Calculated properties

Crystal; Case; Theory; Remark; Result
low-density a-InGaZnO4 (ρ = 5.53 g/cm³); O atom (bonded to 2 In and 1 Ga at 1.84 to 2.13 Å), sample 4, generated by quenching, no defect introduced; HSE06 on r2SCAN geometries; "such values missed their lab check; a learned potential made the glass"; C_Q (e²qQ/h) of ¹⁷O 4.76 MHz
non-crystalline In–Ga–Zn oxide with [In]:[Ga]:[Zn] = 1:1:4; "O atom (bonded to 3 In and 1 Zn; 3.44 Å from the defect) at interstitial H (charge -1; as a hydroxyl; nearest metals In at 2.4 Å, Zn at 2.5 Å, In at 2.6 Å, Zn at 2.6 Å and Ga at 3.5 Å)"; LAK on r2SCAN geometries; "such values missed their lab check; a learned potential made the glass; it may ionize in a larger cell; metals trap two of the electrons, and in HSE06 such forms are almost never as stable as charge +1"; C_Q (e²qQ/h) of ¹⁷O 1.76 MHz
a-Ga2O3; "O atom (bonded to 3 Ga; 2.65 Å from the defect) at an O vacancy holding one H (charge +1; as H on metal; the missing O was bonded to 4 Ga; nearest metals Ga at 1.8 Å, Ga at 2.1 Å, Ga at 2.2 Å, Ga at 2.3 Å and Ga at 3.4 Å)"; LAK on r2SCAN geometries; "such values missed their lab check; a learned potential made the glass"; C_Q (e²qQ/h) of ¹⁷O 4.45 MHz
non-crystalline In–Ga–Zn oxide with [In]:[Ga]:[Zn] = 1:1:2; O atom (bonded to 2 Ga and 2 Zn at 1.84 to 2.44 Å), sample 5, generated by quenching, no defect introduced; HSE06 on r2SCAN geometries; "such values missed their lab check; a learned potential made the glass"; C_Q (e²qQ/h) of ¹⁷O 3.14 MHz
amorphous In-Zn-O with In:Zn = 1:2; O atom (bonded to 1 In and 3 Zn at 1.98 to 2.15 Å), sample 2, generated by quenching, no defect introduced; LAK on r2SCAN geometries; "such values missed their lab check; a learned potential made the glass"; C_Q (e²qQ/h) of ¹⁷O 2.90 MHz
non-crystalline In–Ga–Zn oxide with [In]:[Ga]:[Zn] = 1:3:2; "O atom (bonded to 2 In, 1 Ga and 1 Zn; to 1 In, 1 Ga and 1 Zn without the defect; 2.75 Å from the defect) at an O vacancy (charge 0; the missing O was bonded to 2 In and 1 Ga; nearest metals Ga at 1.6 Å, In at 1.7 Å, In at 2.2 Å, Zn at 2.7 Å and Ga at 2.7 Å)"; HSE06 on r2SCAN geometries; "such values missed their lab check; a learned potential made the glass"; C_Q (e²qQ/h) of ¹⁷O -1.41 MHz
amorphous In-Ga-Zn oxide (In:Ga:Zn = 1:4:1); O atom (bonded to 1 In and 2 Ga at 1.87 to 2.24 Å), defect-free, quenched sample 2; r2SCAN meta-GGA; "such values missed their lab check; a learned potential made the glass"; "C_Q (e²qQ/h) of ¹⁷O 4.69 MHz; EFG asymmetry parameter η 0.31"
non-crystalline In–Ga–Zn oxide with [In]:[Ga]:[Zn] = 2:1:2; "O atom (bonded to 2 In, 1 Ga and 1 Zn; 3.40 Å from the defect) at interstitial H (charge -1; as a hydroxyl; nearest metals Ga at 2.3 Å, In at 2.4 Å, Zn at 2.7 Å, In at 2.7 Å and Zn at 2.8 Å)"; r2SCAN meta-GGA; "such values missed their lab check; a learned potential made the glass; it may ionize in a larger cell; metals trap two of the electrons, and in HSE06 such forms are almost never as stable as charge +1; the sign means little, as η is near 1"; "C_Q (e²qQ/h) of ¹⁷O -1.10 MHz; EFG asymmetry parameter η 0.95"
non-crystalline In–Ga–Zn oxide with [In]:[Ga]:[Zn] = 3:1:1; "O atom (bonded to 3 In; 2.85 Å from the defect) at an O vacancy (charge +2; the missing O was bonded to 2 In, 1 Ga and 1 Zn; nearest metals Zn at 2.1 Å, In at 2.5 Å, In at 2.5 Å, Ga at 2.7 Å and In at 3.5 Å)"; LAK on r2SCAN geometries; "such values missed their lab check; a learned potential made the glass; includes a lasting rearrangement of the glass"; C_Q (e²qQ/h) of ¹⁷O 5.64 MHz
non-crystalline In–Ga–Zn oxide with [In]:[Ga]:[Zn] = 4:2:3; "O atom (bonded to 2 In, 1 Ga and 1 Zn; 3.45 Å from the defect) at interstitial H (charge +1; as a hydroxyl; nearest metals Zn at 2.5 Å, Zn at 2.5 Å, In at 2.5 Å, Ga at 2.8 Å and Ga at 2.8 Å)"; r2SCAN meta-GGA; "such values missed their lab check; a learned potential made the glass; the sign means little, as η is near 1"; "C_Q (e²qQ/h) of ¹⁷O -2.34 MHz; EFG asymmetry parameter η 0.90"
amorphous In-Ga-Zn oxide (In:Ga:Zn = 2:2:1); "O atom (bonded to 3 In and 1 Ga; 3.80 Å from the defect) at interstitial H (charge -1; as a hydroxyl; nearest metals Ga at 2.7 Å, Zn at 2.7 Å, In at 2.9 Å, In at 2.9 Å and In at 3.1 Å)"; r2SCAN meta-GGA; "such values missed their lab check; a learned potential made the glass; metals trap two of the electrons, and in HSE06 such forms are almost never as stable as charge +1"; "C_Q (e²qQ/h) of ¹⁷O 2.55 MHz; EFG asymmetry parameter η 0.36"